At the AM05 level, Rb (Im-3m) shows a DOS near EF (about ±0.2 eV) of 0.904 states/eV per atom and a mean Fermi velocity ⟨vF⟩ of 7.375 10⁵ m/s.
At the optB88-vdW level, CoW2Ge3Si3 (I4mm) shows a DOS near EF (about ±0.2 eV) of 0.261 states/eV per atom.
At the DFT (PBE) level, ScAlN2 (P3m1) (+3% biaxial strain in the (0001) plane) shows a static relative permittivity of 13.0.
At the DFT (PBEsol) level, Ba2TiRuO6 (P4/mmm) shows a magnetic moment per atom of 0.03 μB per atom.